DFT results

compound, space group, system, method, remark, calculated E_gap [eV], lab value
tetragonal BaSn2S3, "I4/mmm, #139", -, DFT (PBEsol), -, 0.3, -
rhombohedral GaAl3SbAs3, "R3m, #160", "-3.6% uniaxial strain along [1-100], other dimensions held", DFT (PBEsol), doubtful: the gap is so narrow that the bands may be crossed or inverted, 0.0, -
tetragonal IrRu2, "I4/mmm, #139", on the lattice of IrPt2, DFT (r2SCAN), -, 0.0, -
vacancy-ordered double perovskite rubidium hexabromoplatinate, -, -, HSE06@PBE, -, 2.1, -
alpha-lead monoxide, -, -, CAM-B3LYP, -, 4.5, "band gap 1.92 eV (α-PbO litharge, tetragonal)"
trigonal KPbIrH6, "P3m1, #156", -, DD-r2SCANH, -, 3.4, -
monoclinic In2SiGeO7, "P21, #4", -, hybrid DFT (HSE06), -, 4.2, -
monoclinic Hf3ZrO8, "P2/m, #10", -, B3LYP, -, 5.8, -
monoclinic V2Al3, "C2/m, #12", +1% uniaxial strain along [001], revTPSS, -, 0.0, -
cubic Ti3Sb, "Pm-3n, #223", -, HISS, -, 0.0, "band gap 0 eV (A15, a metal, no gap)"
hexagonal KBrCl2, "P63/mmc, #194", -, GW (G0W0 from r2SCAN), -, 5.9, -
monoclinic ZrNb4, "C2/m, #12", on the lattice of TiNb4, HSEsol, -, 0.0, -